We ran DFT-PBEsol on the band of the rock of GeH3 bonded to Si (2 modes per cell) at the reacting site after the step GeH4(g) → GeH3* + H* (at an adatom and the nearest rest atom (bare Si and bare Si)) on clean Si(111)-2×2 with adatoms (1.5 nm² cell) (remark: not checked against measurements; the product may have lower forms) and found that its infrared intensity I⊥ (per cell, field perpendicular to the surface plane) is 0.0 km/mol.
We ran r²SCAN+rVV10 on the band of the antisymmetric C-H stretch of CH3 bonded to N (the highest in wavenumber of 3 such; one mode per cell) at the reacting site after the step O-H* + Hf(NEtMe)4 → O-Hf(NEtMe)3* + HNEtMe on α-cristobalite SiO₂(101) with a single-silanol density of 4.9 nm⁻² (1.6 nm² cell) (remark: not checked against measurements; the product may have lower forms) and found that its infrared intensity I⊥ (per cell, field perpendicular to the surface plane) is 4.2 km/mol.